DFT results

When MgTiRh [P4/nmm, No. 129] is calculated with r²SCAN, the quadrupole coupling size (Ti) is 12.3 MHz, the highest NQR line (Ti) is 2.64 MHz, the field gradient Vzz (Rh) is -4.98 ×10²¹ V/m² and the field gradient's asymmetry (Rh) is 0.00. We ran r2SCAN+U+rVV10 on InVBr3 [Pnma, No. 62] and found that its quadrupole coupling size (V) is 0.753 MHz and its highest NQR line (V) is 0.149 MHz. When KInI2 [P4/mmm] is calculated with r2SCAN+rVV10, the quadrupole coupling size (In) is 2.66 MHz and the highest NQR line (In) is 0.444 MHz. We ran r²SCAN on Na2Mg2FeH8 [Pbam, No. 55] and found that its quadrupole coupling size (Mg) is 4.80 MHz, its highest NQR line (Mg) is 1.44 MHz, its field gradient Vzz (Fe) is 2.98 ×10²¹ V/m² and its field gradient's asymmetry (Fe) is 0.39. When K2BaPa2O7 [I4/mmm, No. 139] is calculated with r²SCAN, the quadrupole coupling size (Ba) is 4.39 MHz, the highest NQR line (Ba) is 2.19 MHz, the field gradient Vzz (Pa) is 3.17 ×10²¹ V/m² and the field gradient's asymmetry (Pa) is 0.00. We ran r²SCAN on BaCo2Ga2 [Fddd, No. 70] and found that its quadrupole coupling size (Co) is 33.7 MHz, its highest NQR line (Co) is 6.73 MHz, its field gradient Vzz (Ga) is 10.9 ×10²¹ V/m², its field gradient's asymmetry (Ga) is 0.53, its quadrupole coupling size (Ga) is 45.1 MHz and its highest NQR line (Ga) is 23.6 MHz. We ran r²SCAN on ZrPdAl2 [Cmcm, No. 63] and found that its quadrupole coupling size (Pd) is 104 MHz, its highest NQR line (Pd) is 30.5 MHz, its field gradient Vzz (Al) is 1.21 ×10²¹ V/m², its field gradient's asymmetry (Al) is 0.13, its quadrupole coupling size (Al) is 4.28 MHz and its highest NQR line (Al) is 1.28 MHz. When BaInMoF6 [P-3, No. 147] is calculated with r2SCAN+U, the quadrupole coupling size (Mo) is 1.54 MHz and the highest NQR line (Mo) is 0.462 MHz. We ran r²SCAN on Ni3Ga2S2 [R-3m] and found that its quadrupole coupling size (S) is 3.75 MHz and its highest NQR line (S) is 1.88 MHz. We ran r2SCAN+U on Rb2NaNpCl6 [P21/c] and found that its quadrupole coupling size (Na) is 0.335 MHz and its highest NQR line (Na) is 0.184 MHz. When Y3Pd3InAl2 [Amm2, No. 38] is calculated with r²SCAN, the quadrupole coupling size (Al) is 1.45 MHz and the highest NQR line (Al) is 0.405 MHz. When NaAg2CuCl6 [P1, No. 1] is calculated with r2SCAN+U, the quadrupole coupling size (Cu) is 72.6 MHz and the highest NQR line (Cu) is 36.3 MHz. When ZrNbSe4 [P2/m] is calculated with r2SCAN+rVV10, the quadrupole coupling size (Nb) is 47.0 MHz and the highest NQR line (Nb) is 7.76 MHz. When HfTiBiAs [P-6m2, No. 187] is calculated with r²SCAN, the quadrupole coupling size (Ti) is 6.93 MHz, the highest NQR line (Ti) is 1.49 MHz, the field gradient Vzz (As) is 1.45 ×10²¹ V/m², the field gradient's asymmetry (As) is 0.00, the quadrupole coupling size (As) is 10.9 MHz and the highest NQR line (As) is 5.45 MHz. When BaZn2AlSn [I4mm, No. 107] is calculated with r²SCAN, the quadrupole coupling size (Zn) is 9.19 MHz, the highest NQR line (Zn) is 2.70 MHz, the field gradient Vzz (Al) is 0.93 ×10²¹ V/m², the field gradient's asymmetry (Al) is 0.00, the quadrupole coupling size (Al) is 3.31 MHz and the highest NQR line (Al) is 0.994 MHz. When TiTa2Mn3 [P4/mmm, No. 123] is calculated with r²SCAN, the quadrupole coupling size (Ta) is 159 MHz and the highest NQR line (Ta) is 34.1 MHz. We ran r²SCAN on BaAu10Al2 [Fmmm, No. 69] and found that its quadrupole coupling size (Al) is 1.47 MHz and its highest NQR line (Al) is 0.426 MHz. We ran r²SCAN on lutetium oxyfluoride [P21/c, No. 14] and found that its quadrupole coupling size (O) is 0.482 MHz, its highest NQR line (O) is 0.144 MHz, its field gradient Vzz (F) is -2.93 ×10²¹ V/m² and its field gradient's asymmetry (F) is 0.93. When C30H24Cl2CuN4O2 [P-1] is calculated with r2SCAN+rVV10, the quadrupole coupling size (O) is 8.63 MHz, the highest NQR line (O) is 2.58 MHz, the field gradient Vzz (Cl) is 12.9 ×10²¹ V/m², the field gradient's asymmetry (Cl) is 0.10, the quadrupole coupling size (Cl) is 25.5 MHz and the highest NQR line (Cl) is 12.8 MHz. We ran r2SCAN+rVV10 on Cs3NaNp3S8 [R-3m, No. 166] and found that its quadrupole coupling size (Na) is 1.09 MHz and its highest NQR line (Na) is 0.547 MHz. We ran r²SCAN on KNaCu2Se2 [P-3m1, No. 164] and found that its quadrupole coupling size (Na) is 0.370 MHz, its highest NQR line (Na) is 0.185 MHz, its field gradient Vzz (Cu) is 10.8 ×10²¹ V/m², its field gradient's asymmetry (Cu) is 0.00, its quadrupole coupling size (Cu) is 57.6 MHz and its highest NQR line (Cu) is 28.8 MHz. When RbNaAl2Cl8 [R-3, No. 148] is calculated with r2SCAN+rVV10, the quadrupole coupling size (Na) is 0.208 MHz, the highest NQR line (Na) is 0.104 MHz, the field gradient Vzz (Al) is -0.036 ×10²¹ V/m², the field gradient's asymmetry (Al) is 0.00, the quadrupole coupling size (Al) is 0.128 MHz and the highest NQR line (Al) is 0.038 MHz. When LaRuIn2 [Cmcm, No. 63] is calculated with r²SCAN, the quadrupole coupling size (Ru) is 168 MHz, the highest NQR line (Ru) is 50.0 MHz, the field gradient Vzz (In) is 5.09 ×10²¹ V/m², the field gradient's asymmetry (In) is 0.39, the quadrupole coupling size (In) is 95.0 MHz and the highest NQR line (In) is 15.6 MHz. When ScMgNiRh [P4mm, No. 99] is calculated with r²SCAN, the quadrupole coupling size (Mg) is 1.09 MHz, the highest NQR line (Mg) is 0.326 MHz, the field gradient Vzz (Ni) is -1.70 ×10²¹ V/m², the field gradient's asymmetry (Ni) is 0.00, the quadrupole coupling size (Ni) is 6.67 MHz and the highest NQR line (Ni) is 3.33 MHz.